First-principles data

Calculations on a neutral N-on-Sn antisite in Fe2CoSnN (P4/mmm) (30-atom cell, from the pure elements) with r2SCAN meta-GGA (remark: doubtful) yield a formation energy of 1.90 eV.
Calculations on a neutral lithium interstitial (Li_{i}) in Mg3Cd5S6Se2 (Cm) (relative to the pure elements, supercell of 32 atoms) with rev-vdW-DF2 (remark: doubtful: it includes the strain energy of another functional's geometry) yield a formation energy of 0.20 eV.
With HSE06 hybrid DFT, we obtain for a neutral silver-on-palladium antisite defect (Ag_{Pd}) in ScPdAg (Cmcm) (relative to the pure elements, supercell of 36 atoms) (remark: doubtful: it includes the strain energy of another functional's geometry) a formation energy of 1.56 eV.
With HSE06 hybrid DFT, we obtain for a neutral phosphorus-on-copper antisite defect (P_{Cu}) (next to 12 Cu) in Cu7P (Fm-3m) (32-atom cell, P-rich growth conditions) (remark: doubtful: it includes the strain energy of another functional's geometry) a formation energy of -0.44 eV.